Relaxed structures from a DFT study of a P vacancy near the interface of HfO2 on In-terminated InP(001)

They can include metastable forms and reference structures, such as a clean host or a free molecule. Learned potentials proposed many of the starting structures, and made any amorphous part.

A periodic cell (H2Hf40In48O91P39, charge +2, net moment 1 μB), relaxed in r2SCAN:
220
Lattice="11.8136 0 0 0 11.8136 0 -0.8021 0.7051 27.9106" pbc="T T T"
In 9.155 5.526 0.087
O 1.308 1.592 0.238
In 11.799 8.78 0.239
In 5.249 9.218 0.16
In 8.744 0.486 0.641
In 11.652 3.212 0.732
In 2.752 0.14 1.11
H 10 10.62 1.304
P 7.173 4.521 1.461
P 6.98 10.625 1.523
P 10.137 7.39 1.566
P 4.062 7.545 1.63
P 1.42 4.906 1.686
P 4.331 1.929 1.824
P 1.108 10.354 1.996
P 10.134 1.847 2.201
In 9.054 9.509 2.473
In 5.791 6.165 2.98
In 5.706 0.24 3.217
In 2.742 3.393 3.225
In 11.626 6.11 3.227
In 8.421 3.287 3.336
In 2.72 8.911 3.317
In 11.573 0.171 3.459
P 1.319 1.76 4.7
P 10.042 4.699 4.723
P 4.304 4.788 4.677
P 9.978 10.439 4.7
P 4.172 10.552 4.678
P 7.084 1.687 4.78
P 1.197 7.55 4.801
In 2.682 0.238 6.217
In 8.593 0.185 6.172
In 11.545 3.134 6.176
In 5.578 3.186 6.181
In 2.715 6.082 6.2
In 11.529 9.064 6.192
In 8.791 5.891 6.514
In 5.382 9.289 6.47
P 1.185 4.64 7.646
P 10.077 1.632 7.66
P 4.144 1.719 7.684
P 7.035 4.605 7.748
P 10.066 7.644 7.732
P 7.17 10.52 7.702
P 1.176 10.56 7.665
P 4.112 7.558 7.753
In 5.63 12.037 9.114
In 8.59 3.083 9.162
In 2.628 3.179 9.153
In -0.255 6.105 9.182
In 2.587 9.074 9.209
In 11.521 11.986 9.222
In 5.599 6.111 9.275
In 8.578 9.033 9.273
P 7.105 1.615 10.621
P 1.169 1.724 10.635
P 10.049 4.607 10.577
P 4.145 10.573 10.556
P 4.024 4.67 10.684
P 1.132 7.599 10.693
P 7.104 7.559 10.708
P 10.105 10.448 10.728
In 5.534 3.095 11.994
In 2.683 12.053 12.033
In -0.243 3.262 12.132
In 8.59 6.003 12.138
In 5.58 9.107 12.067
In 8.559 11.906 12.117
In 2.526 6.138 12.258
In -0.336 8.93 12.365
P 10.019 1.705 13.439
P 6.991 4.523 13.455
P 1.321 10.556 13.519
P 4.158 1.649 13.597
P 4.104 7.717 13.564
P 7.029 10.507 13.606
P 0.947 4.786 13.777
P 9.985 7.334 13.753
In 2.814 3.431 14.742
In 11.368 11.884 14.717
In 5.608 6.124 14.819
In 8.322 2.902 14.857
In 8.393 8.886 15.007
In 2.95 9.382 15.109
In 5.745 12.119 15.115
O 10.184 10.195 15.159
O 3.965 5.07 15.597
In 10.984 6.006 15.806
O 7.229 1.494 15.927
O 9.486 4.329 15.894
O 7.091 7.167 15.882
O 4.452 10.619 16.027
H 2.09 8.938 16.525
O -0.423 7.938 16.729
O 2.475 3.073 16.788
O -0.193 11.827 16.772
Hf 10.697 9.867 17.049
O 0.916 5.639 17.136
O 8.603 9.048 17.152
Hf 3.09 5.105 17.428
O 5.035 1.158 17.564
O 6.967 3.63 17.681
Hf 8.898 4.097 17.793
O 2.964 7.111 17.838
O 6.792 11.244 17.765
O 9.087 2.056 17.911
O 10.227 5.77 17.942
Hf 7.167 7.398 17.871
O -0.061 2.82 17.971
Hf 4.813 10.857 17.963
Hf 7.084 1.523 18.133
Hf 3.365 2.011 18.222
Hf 0.946 7.544 18.231
O 4.359 3.85 18.339
O 5.443 6.306 18.341
O 5.798 8.806 18.257
O 0.558 9.54 18.345
O 9.724 11.139 18.302
Hf 10.904 1.081 18.388
O 2.906 11.78 18.422
Hf 0.035 4.548 18.813
O 7.813 5.602 18.95
Hf 8.082 10.183 19.005
O 2.008 4.85 19.214
Hf 5.951 4.555 19.428
Hf 4.221 7.657 19.403
O 8.476 7.982 19.394
O 3.955 9.765 19.53
O 9.892 4.14 19.609
O 0.426 11.893 19.626
Hf 1.842 10.432 19.671
O 6.27 2.576 19.826
O -0.241 6.857 19.897
O 2.116 8.176 19.944
O 7.7 12.262 19.879
Hf 9.479 6.334 20.027
O 3.049 2.47 20.143
O 10.365 1.482 20.518
O 4.126 5.616 20.485
O 6.779 9.807 20.61
O 9.482 10.129 20.588
O 4.974 12.091 20.635
O 0.274 4.048 20.804
Hf 2.285 4.277 21.162
Hf 10.925 11.459 21.255
Hf 6.734 1.378 21.38
O 4.837 7.99 21.368
O 0.51 9.879 21.351
Hf 4.951 10.206 21.411
Hf 10.209 3.276 21.467
O 6.457 4.965 21.474
O 2.795 11.076 21.492
Hf 3.337 1.237 21.734
O 9.264 5.192 21.732
Hf 0.944 7.776 21.69
O 8.206 2.71 22.052
Hf 8.199 9.864 22.095
O 1.924 2.646 22.311
O 1.787 5.969 22.347
Hf 4.985 6.124 22.299
O 4.963 2.068 22.508
O 8.223 7.933 22.458
O 6.704 11.383 22.596
O 0.405 12.242 22.634
O 9.653 11.179 22.847
O -0.505 7.689 22.93
O 3.855 4.513 23.037
O 2.273 8.741 22.965
Hf 7.812 4.574 23.142
O 11.14 3.365 23.29
Hf 1.594 10.658 23.262
O 4.58 10.194 23.393
O 2.732 0.761 23.764
O 6.502 6.064 23.826
Hf 0.722 2.021 23.922
O 4.013 6.784 24.091
O 8.032 9.788 24.232
O 6.469 3.286 24.279
O 9.06 5.887 24.296
O -0.081 9.983 24.326
Hf 4.531 2.975 24.35
Hf 2.2 5.64 24.362
Hf 8.041 7.697 24.44
O 8.875 3.369 24.633
Hf 6.246 10.825 24.585
O 2.117 3.561 24.673
O 5.969 8.47 24.738
Hf 3.699 8.792 24.72
O 10.807 0.853 24.779
O 0.162 5.845 24.789
Hf 9.849 10.74 24.819
Hf -0.137 7.985 24.89
O 5.278 0.916 24.958
Hf 10.409 4.592 25.107
O 2.432 10.349 25.113
O 1.951 7.551 25.233
O 7.914 11.942 25.302
O 9.779 8.508 25.387
Hf 7.65 2.078 25.527
Hf 5.471 6.551 25.664
Hf 3.403 12.071 25.75
O 1.391 1.171 25.922
O -0.149 3.166 25.903
O 4.882 4.641 25.898
O 4.807 10.417 26.052
O 3.678 2.364 26.36
O 7.321 6.857 26.355
O 4.146 7.781 26.626
Hf -0.681 1.146 26.666
Hf 1.806 3.23 26.656
O 2.201 5.176 26.722
O 10.521 11.029 26.826
O 9.261 1.832 26.976
O 0.268 8.177 27.037
O 9.833 5.001 27.106
O 6.697 2.414 27.26
In 2.062 7.149 27.454
In 5.032 3.548 27.745
O 3.138 11.576 27.724

A periodic cell (H2Hf40In48O91P39, charge +3), relaxed in r2SCAN:
220
Lattice="11.8136 0 0 0 11.8136 0 -0.8021 0.7051 27.9106" pbc="T T T"
In 9.129 5.645 0.079
In 5.258 9.195 0.097
O 1.414 1.45 0.259
In -0.006 8.802 0.252
In 11.639 3.205 0.513
In 8.729 0.489 0.659
In 2.801 0.087 1.147
H 10.022 10.63 1.324
P 7.2 4.47 1.45
P 6.981 10.587 1.511
P 1.414 4.838 1.63
P 10.153 7.408 1.6
P 3.997 7.598 1.615
P 4.373 1.898 1.849
P 1.129 10.324 2.036
P 10.182 1.885 2.135
In 9.074 9.528 2.487
In 5.37 5.755 2.604
In 5.74 0.205 3.227
In 2.689 3.315 3.203
In 11.649 6.054 3.194
In 11.573 0.186 3.424
In 8.473 3.26 3.353
In 2.699 8.905 3.402
P 1.318 1.735 4.714
P 4.273 4.743 4.678
P 10.063 4.694 4.739
P 4.197 10.538 4.705
P 9.999 10.455 4.704
P 7.124 1.659 4.774
P 1.174 7.501 4.81
In 2.697 0.232 6.234
In 8.622 0.18 6.197
In 11.564 3.123 6.195
In 5.626 3.155 6.17
In 2.709 6.087 6.221
In 11.539 9.061 6.191
In 8.89 5.838 6.612
In 5.355 9.352 6.576
P 10.099 1.627 7.679
P 4.167 1.721 7.681
P 1.206 4.626 7.663
P 7.049 4.596 7.747
P 1.191 10.546 7.668
P 7.201 10.53 7.739
P 4.125 7.543 7.768
P 10.102 7.655 7.765
In 5.648 0.236 9.139
In 8.602 3.071 9.181
In 2.652 3.169 9.169
In -0.222 6.103 9.21
In 2.593 9.064 9.228
In 11.541 11.974 9.237
In 5.617 6.099 9.294
In 8.595 9.025 9.31
P 7.121 1.616 10.643
P 1.189 1.715 10.64
P 10.062 4.605 10.58
P 4.159 10.568 10.556
P 4.039 4.663 10.695
P 7.114 7.549 10.723
P 1.151 7.597 10.717
P 10.125 10.445 10.746
In 5.548 3.095 12.012
In 2.698 12.044 12.042
In -0.226 3.257 12.133
In 5.59 9.105 12.076
In 8.577 11.902 12.134
In 8.605 5.994 12.15
In 2.545 6.132 12.275
In -0.325 8.927 12.388
P 10.033 1.71 13.444
P 7.005 4.521 13.468
P 1.334 10.553 13.528
P 4.169 1.644 13.599
P 4.118 7.713 13.572
P 7.038 10.505 13.611
P 0.956 4.783 13.777
P 9.992 7.329 13.76
In 2.821 3.424 14.736
In 11.379 11.885 14.716
In 5.618 6.118 14.829
In 8.339 2.904 14.867
In 8.399 8.882 15.01
In 2.959 9.375 15.113
In 5.756 12.12 15.119
O 10.192 10.194 15.154
O 3.967 5.067 15.595
In 10.979 6.003 15.813
O 7.243 1.494 15.929
O 9.492 4.335 15.911
O 7.102 7.16 15.891
O 4.46 10.615 16.019
H 2.095 8.928 16.527
O -0.429 7.936 16.732
O 2.47 3.067 16.781
O -0.194 11.834 16.771
Hf 10.698 9.868 17.047
O 0.905 5.636 17.14
O 8.608 9.055 17.154
Hf 3.074 5.096 17.417
O 5.041 1.158 17.548
O 6.968 3.632 17.684
Hf 8.898 4.098 17.809
O 2.964 7.101 17.834
O 6.797 11.244 17.761
O 9.088 2.058 17.913
Hf 7.166 7.394 17.877
O -0.067 2.835 17.972
O 10.221 5.775 17.968
Hf 4.819 10.854 17.953
Hf 7.088 1.523 18.128
Hf 3.371 2.008 18.208
Hf 0.947 7.545 18.225
O 5.795 8.806 18.246
O 4.356 3.855 18.331
O 0.559 9.541 18.336
O 9.735 11.141 18.313
Hf 10.907 1.091 18.38
O 5.447 6.309 18.363
O 2.911 11.779 18.408
Hf 0.029 4.553 18.828
O 7.81 5.596 18.967
Hf 8.086 10.182 18.995
O 2.003 4.853 19.215
Hf 5.947 4.551 19.43
Hf 4.216 7.659 19.398
O 8.476 7.979 19.393
O 3.957 9.764 19.52
O 9.889 4.136 19.633
O 0.426 11.898 19.616
Hf 1.843 10.438 19.654
O 6.272 2.574 19.824
O -0.237 6.861 19.905
O 2.117 8.178 19.935
O 7.712 12.261 19.876
Hf 9.476 6.337 20.033
O 3.053 2.47 20.129
O 10.371 1.494 20.526
O 4.115 5.59 20.506
O 6.778 9.804 20.599
O 9.482 10.108 20.585
O 4.983 12.094 20.621
O 0.278 4.047 20.823
Hf 2.294 4.283 21.155
Hf 10.911 11.453 21.224
O 0.51 9.876 21.337
Hf 6.753 1.382 21.373
O 4.83 7.982 21.366
Hf 4.95 10.208 21.391
Hf 10.22 3.282 21.49
O 6.45 4.973 21.486
O 2.795 11.083 21.466
Hf 3.361 1.238 21.71
Hf 0.933 7.775 21.672
O 9.277 5.197 21.754
O 8.212 2.721 22.055
Hf 8.193 9.864 22.085
O 1.954 2.647 22.302
O 1.786 5.975 22.34
Hf 4.97 6.127 22.307
O 4.979 2.079 22.496
O 8.202 7.935 22.457
O 6.7 11.386 22.577
O 0.396 12.23 22.598
O 9.647 11.192 22.834
O -0.511 7.706 22.924
O 2.277 8.74 22.949
O 3.841 4.508 23.085
Hf 7.807 4.592 23.134
Hf 1.593 10.653 23.227
O -0.66 3.377 23.354
O 4.559 10.222 23.369
O 2.722 0.747 23.731
O 6.483 6.065 23.841
Hf 0.744 1.983 23.858
O 3.994 6.786 24.103
O 8.022 9.806 24.222
Hf 4.574 2.978 24.342
O 6.491 3.277 24.283
O 9.032 5.919 24.308
O -0.092 10.015 24.312
Hf 2.164 5.654 24.358
Hf 8.015 7.723 24.439
O 8.884 3.39 24.624
Hf 6.235 10.841 24.556
O 1.946 3.603 24.688
O 5.937 8.491 24.698
Hf 3.691 8.809 24.689
O 10.787 0.911 24.784
O 0.141 5.887 24.797
Hf 9.836 10.77 24.805
O 5.247 0.919 24.934
Hf -0.155 8.023 24.88
Hf 10.388 4.64 25.093
O 2.416 10.361 25.094
O 1.937 7.577 25.227
O 7.908 11.96 25.275
O 9.763 8.542 25.378
Hf 7.692 2.09 25.539
Hf 5.446 6.56 25.661
Hf 3.39 12.081 25.714
O 1.332 1.259 25.827
O 4.926 4.639 25.926
O 4.796 10.437 26.015
O 3.649 2.378 26.324
O -0.293 3.346 26.267
O 7.269 6.952 26.365
O 4.137 7.825 26.637
Hf -0.673 1.151 26.676
Hf 1.782 3.252 26.667
O 2.252 5.195 26.71
O 10.533 11.042 26.826
O 9.251 1.819 26.991
O 0.246 8.188 27.037
O 9.716 5.114 27.074
O 6.686 2.389 27.257
In 2.037 7.165 27.418
In 5.016 3.502 27.73
O 3.123 11.555 27.684

A periodic cell (H2Hf40In48O91P39, charge +1), relaxed in r2SCAN:
220
Lattice="11.8136 0 0 0 11.8136 0 -0.8021 0.7051 27.9106" pbc="T T T"
In 9.175 5.554 0.131
H 9.506 10.445 0.133
O 1.341 1.611 0.224
In 11.66 8.809 0.22
In 5.232 9.295 0.234
In 8.74 0.131 0.603
In 11.532 3.088 0.72
In 2.71 0.147 1.153
P 7.183 4.518 1.474
P 1.315 4.832 1.648
P 4.045 7.544 1.635
P 10.013 7.462 1.615
P 6.909 10.503 1.774
P 4.325 1.912 1.856
P 1.038 10.338 1.982
P 10.003 1.67 2.143
In 5.976 6.367 2.975
In 8.139 8.641 3.069
In 2.727 3.417 3.208
In 11.556 6.1 3.172
In 5.617 0.208 3.307
In 8.382 3.187 3.308
In 2.64 8.87 3.303
In 11.419 11.861 3.455
P 1.232 1.705 4.645
P 4.349 4.866 4.607
P 9.78 10.255 4.638
P 10.002 4.642 4.679
P 4.048 10.526 4.718
P 7.038 1.66 4.824
P 1.12 7.515 4.794
In 11.512 3.101 6.143
In 8.571 11.922 6.149
In 2.581 0.237 6.22
In 5.528 3.214 6.151
In 2.699 6.068 6.152
In 11.431 9.052 6.162
In 8.773 5.854 6.473
In 5.311 9.301 6.487
P 10.037 1.602 7.638
P 1.163 4.619 7.611
P 4.093 1.722 7.653
P 7.003 4.604 7.735
P 10.026 7.602 7.731
P 1.099 10.531 7.661
P 7.119 10.505 7.716
P 4.067 7.539 7.751
In 5.583 0.234 9.094
In 8.558 3.069 9.136
In 2.595 3.172 9.139
In 11.54 6.079 9.159
In 2.542 9.064 9.193
In 11.477 11.976 9.216
In 5.57 6.105 9.268
In 8.54 9.006 9.261
P 4.108 10.57 10.542
P 7.07 1.612 10.611
P 1.141 1.714 10.629
P 10.026 4.588 10.565
P 3.995 4.66 10.681
P 7.072 7.546 10.716
P 1.103 7.58 10.686
P 10.067 10.432 10.722
In 5.512 3.096 11.994
In 2.662 12.053 12.029
In -0.262 3.256 12.127
In 8.582 5.998 12.131
In 5.556 9.116 12.057
In 8.529 11.902 12.104
In 2.508 6.135 12.256
In 11.457 8.925 12.353
P 9.995 1.699 13.429
P 6.98 4.522 13.453
P 1.307 10.549 13.517
P 4.139 1.649 13.603
P 4.088 7.721 13.561
P 7.008 10.508 13.607
P 0.933 4.778 13.779
P 9.973 7.333 13.752
In 11.355 11.887 14.706
In 2.809 3.441 14.758
In 5.612 6.14 14.811
In 8.317 2.91 14.861
In 8.39 8.897 15.01
In 2.953 9.396 15.112
In 5.742 12.134 15.123
O 10.177 10.2 15.164
O 3.974 5.078 15.591
In 11.003 6.017 15.805
O 7.237 1.497 15.933
O 9.49 4.332 15.887
O 7.088 7.184 15.883
O 4.463 10.623 16.037
H 2.098 8.954 16.531
O -0.401 7.954 16.727
O 2.498 3.091 16.806
O -0.188 11.837 16.761
O 0.949 5.661 17.133
Hf 10.711 9.876 17.052
O 8.616 9.054 17.157
Hf 3.131 5.128 17.44
O 5.06 1.168 17.568
O 6.995 3.637 17.689
Hf 8.925 4.101 17.793
O 2.995 7.134 17.842
O 6.814 11.253 17.785
O 9.104 2.059 17.913
O 10.252 5.776 17.921
Hf 7.187 7.41 17.875
O -0.061 2.842 17.954
Hf 4.835 10.868 17.974
Hf 7.104 1.533 18.151
Hf 3.395 2.028 18.235
Hf 0.974 7.563 18.23
O 4.395 3.865 18.344
O 5.461 6.317 18.347
O 5.821 8.816 18.272
O 0.58 9.557 18.345
O 9.749 11.145 18.316
Hf 10.924 1.095 18.387
O 2.933 11.797 18.425
Hf 0.067 4.566 18.806
O 7.839 5.615 18.944
Hf 8.105 10.192 19.028
O 2.042 4.87 19.21
Hf 5.982 4.574 19.445
Hf 4.245 7.675 19.421
O 8.497 7.993 19.401
O 3.979 9.783 19.539
O 9.922 4.168 19.611
O 0.451 11.913 19.615
Hf 1.866 10.451 19.678
O 6.294 2.594 19.837
O -0.217 6.864 19.881
O 2.139 8.191 19.947
O 7.726 12.281 19.895
Hf 9.512 6.345 20.022
O 3.085 2.488 20.151
O 10.395 1.507 20.511
O 4.159 5.629 20.5
O 6.798 9.827 20.626
O 9.498 10.14 20.607
O 5.004 12.116 20.651
O 0.313 4.063 20.789
Hf 2.32 4.309 21.165
O 0.541 9.904 21.344
Hf 10.951 11.484 21.253
Hf 6.769 1.411 21.405
O 4.852 8.011 21.381
Hf 4.972 10.228 21.433
Hf 10.242 3.302 21.475
O 6.495 5.001 21.483
O 2.831 11.099 21.492
O 9.305 5.232 21.738
Hf 0.984 7.8 21.712
Hf 3.387 1.267 21.755
O 8.239 2.75 22.041
Hf 8.209 9.903 22.121
O 1.979 2.684 22.314
Hf 5.018 6.143 22.328
O 1.828 5.989 22.355
O 5.014 2.107 22.525
O 8.214 7.981 22.501
O 6.716 11.415 22.607
O 0.432 12.275 22.615
O 9.67 11.225 22.838
O -0.476 7.721 22.936
O 2.297 8.761 22.976
O 3.922 4.537 23.067
Hf 7.859 4.621 23.161
O -0.603 3.411 23.258
Hf 1.625 10.691 23.258
O 4.618 10.2 23.418
O 2.736 0.76 23.748
Hf 0.767 2.069 23.907
O 6.522 6.074 23.853
O 4.033 6.809 24.125
O 6.563 3.281 24.347
O 9.091 5.952 24.316
O 8.043 9.853 24.265
O -0.061 10.023 24.297
Hf 4.619 3.005 24.402
Hf 2.229 5.675 24.393
Hf 8.05 7.753 24.486
O 8.971 3.436 24.57
Hf 6.249 10.895 24.613
O 10.832 0.919 24.742
O 2.189 3.596 24.681
O 0.194 5.903 24.791
O 5.994 8.484 24.775
Hf 3.732 8.815 24.774
Hf 9.881 10.805 24.807
O 5.222 0.915 24.929
Hf -0.115 8.041 24.902
Hf 10.448 4.661 25.14
O 2.45 10.374 25.118
O 1.963 7.611 25.273
O 7.959 12.047 25.265
O 9.8 8.577 25.402
Hf 7.837 2.157 25.617
Hf 5.495 6.56 25.709
Hf 3.397 12.097 25.764
O 1.431 1.229 25.894
O -0.07 3.232 25.87
O 4.975 4.628 25.958
O 4.825 10.449 26.097
O 3.719 2.39 26.395
O 7.348 6.879 26.383
Hf -0.607 1.195 26.631
O 4.169 7.786 26.648
Hf 1.854 3.28 26.667
O 2.239 5.234 26.688
O 10.674 11.073 26.757
O 9.421 2.025 26.976
O 9.827 5.021 27.109
O 0.213 8.197 27.073
O 6.744 2.245 27.317
In 2.03 7.182 27.484
O 3.099 11.612 27.737
In 5.128 3.477 27.796

A periodic cell (H2Hf40In48O91P39, charge -3), relaxed in r2SCAN:
220
Lattice="11.8136 0 0 0 11.8136 0 -0.8021 0.7051 27.9106" pbc="T T T"
O 1.321 1.612 0.207
In 9.203 5.591 0.173
In 11.568 8.718 0.259
In 5.276 9.324 0.376
In 11.469 3.034 0.76
In 8.501 11.747 0.763
In 2.692 0.132 1.211
P 7.16 4.477 1.402
P 1.272 4.796 1.63
P 3.905 7.558 1.57
P 9.864 7.51 1.659
P 4.29 1.927 1.845
P 0.943 10.371 1.944
P 9.919 1.559 2.093
P 6.9 10.27 2.131
In 5.814 6.302 2.917
In 11.476 6.13 3.118
In 2.671 3.407 3.241
In 8.388 3.182 3.289
In 2.574 8.945 3.307
In 5.537 0.199 3.374
In 11.365 11.865 3.545
In 7.529 8.315 4.045
P 1.163 1.75 4.649
P 10.011 4.634 4.645
P 4.258 4.855 4.604
P 9.749 10.302 4.714
P 7.013 1.692 4.833
P 1.055 7.552 4.776
P 3.915 10.606 4.76
In 8.641 6.42 5.895
In 5.645 9.112 5.996
In 11.472 3.179 6.13
In 2.548 0.32 6.22
In 5.572 3.317 6.168
In 2.689 6.168 6.153
In 11.412 9.127 6.213
In 8.56 11.96 6.214
P 7.127 4.838 7.541
P 1.153 4.684 7.608
P 4.131 7.696 7.628
P 10.021 1.696 7.669
P 4.098 1.8 7.651
P 10.037 7.607 7.728
P 1.107 10.609 7.699
P 7.026 10.56 7.708
In 8.52 3.26 9.015
In 5.595 0.291 9.064
In 2.598 3.244 9.112
In 5.58 6.179 9.086
In 11.528 6.152 9.135
In 2.615 9.111 9.113
In 8.532 9.082 9.14
In 11.457 0.232 9.209
P 4.119 10.632 10.546
P 7.083 1.733 10.559
P 1.146 1.779 10.636
P 4.027 4.747 10.632
P 10.025 4.651 10.568
P 7.07 7.595 10.643
P 1.142 7.644 10.662
P 10.047 10.473 10.705
In 5.515 3.164 11.943
In 5.577 9.144 11.998
In 8.513 11.982 12.028
In 2.661 12.095 12.008
In -0.281 3.306 12.111
In 8.561 6.071 12.078
In 2.525 6.187 12.206
In -0.35 8.96 12.289
P 9.994 1.724 13.431
P 6.983 4.568 13.441
P 4.107 7.764 13.547
P 1.307 10.586 13.516
P 4.155 1.696 13.585
P 7.03 10.539 13.575
P 9.978 7.364 13.737
P 0.95 4.82 13.775
In 2.818 3.469 14.747
In 11.35 11.905 14.704
In 8.291 2.926 14.832
In 5.61 6.173 14.788
In 8.399 8.919 14.991
In 2.959 9.425 15.09
In 5.75 12.14 15.076
O 10.178 10.221 15.184
O 3.992 5.094 15.608
In 11.026 6.013 15.77
O 7.226 1.507 15.935
O 9.495 4.318 15.879
O 7.094 7.195 15.885
O 4.473 10.646 16.045
H 2.138 8.942 16.524
O -0.381 7.945 16.726
O 2.524 3.089 16.807
O -0.173 11.829 16.769
O 0.977 5.652 17.142
Hf 10.724 9.867 17.053
O 8.632 9.049 17.157
Hf 3.154 5.116 17.451
O 5.072 1.163 17.611
O 7.012 3.622 17.698
Hf 8.944 4.085 17.781
O 6.832 11.243 17.785
O 9.125 2.042 17.918
O 10.272 5.753 17.9
O 3.016 7.122 17.852
Hf 7.208 7.401 17.869
O -0.025 2.816 17.968
Hf 4.85 10.868 17.982
Hf 7.118 1.52 18.155
Hf 3.4 2.018 18.249
Hf 0.994 7.55 18.227
O 5.845 8.806 18.273
O 0.602 9.545 18.347
O 9.766 11.13 18.325
Hf 10.944 1.076 18.4
O 4.414 3.848 18.356
O 5.485 6.306 18.354
O 2.941 11.785 18.431
Hf 0.09 4.554 18.805
O 7.861 5.599 18.938
Hf 8.115 10.176 19.035
O 2.064 4.839 19.222
Hf 4.268 7.661 19.432
O 8.524 7.973 19.396
Hf 6.001 4.561 19.456
O 3.994 9.766 19.538
O 9.946 4.15 19.596
O 0.473 11.892 19.623
Hf 1.885 10.424 19.693
O 6.312 2.577 19.844
O -0.198 6.83 19.861
O 7.733 12.26 19.898
Hf 9.531 6.318 20.021
O 2.156 8.17 19.952
O 3.104 2.461 20.165
O 10.411 1.472 20.513
O 4.177 5.625 20.494
O 6.808 9.798 20.622
O 9.504 10.12 20.609
O 5.008 12.088 20.652
O 0.325 4.048 20.787
Hf 2.332 4.284 21.19
O 0.557 9.875 21.335
Hf 10.973 11.45 21.27
Hf 6.768 1.387 21.416
O 4.86 7.996 21.39
Hf 10.251 3.271 21.472
O 6.503 4.969 21.477
Hf 4.989 10.207 21.463
O 2.853 11.06 21.512
O 9.312 5.2 21.723
Hf 1.014 7.767 21.731
Hf 3.391 1.237 21.78
O 8.25 2.716 22.03
Hf 8.213 9.879 22.132
O 1.981 2.649 22.315
Hf 5.023 6.11 22.344
O 1.841 5.956 22.366
O 5.027 2.068 22.53
O 8.215 7.957 22.489
O 6.699 11.373 22.594
O 0.452 12.23 22.623
O 9.685 11.183 22.841
O -0.473 7.695 22.91
O 3.938 4.493 23.037
O 2.293 8.726 22.997
O -0.59 3.327 23.218
Hf 7.876 4.575 23.183
Hf 1.646 10.656 23.296
O 4.633 10.152 23.448
O 2.737 0.724 23.764
O 6.532 6.024 23.839
Hf 0.779 2.032 23.939
O 4.037 6.768 24.127
O 9.108 5.913 24.296
O 8.024 9.825 24.268
O -0.043 9.992 24.313
Hf 4.632 2.973 24.438
O 6.591 3.229 24.368
Hf 2.241 5.636 24.45
Hf 8.049 7.714 24.484
O 8.992 3.409 24.562
Hf 6.242 10.877 24.639
O 2.237 3.544 24.685
O 10.884 0.849 24.764
O 0.193 5.867 24.778
O 6.002 8.418 24.769
Hf 9.877 10.77 24.826
O 5.21 0.867 24.925
Hf -0.11 8.005 24.903
Hf 3.754 8.756 24.856
O 2.477 10.338 25.149
Hf 10.446 4.625 25.194
O 7.986 12.062 25.152
O 1.967 7.576 25.306
O 9.792 8.552 25.341
Hf 7.886 2.121 25.678
Hf 5.52 6.502 25.733
O -0.02 3.177 25.799
Hf 3.413 12.056 25.823
O 1.452 1.173 25.936
O 4.95 4.572 25.907
O 4.86 10.409 26.156
O 3.737 2.35 26.394
O 7.391 6.813 26.351
O 4.216 7.704 26.636
Hf -0.6 1.139 26.671
Hf 1.868 3.227 26.694
O 2.212 5.198 26.653
O 10.576 11.034 26.787
O 9.493 2.072 26.934
O 0.119 8.159 27.019
O 9.839 4.998 27.099
O 6.709 2.103 27.32
In 1.88 7.106 27.564
H 8.28 11.194 27.632
In 5.164 3.43 27.825
O 3.152 11.635 27.792
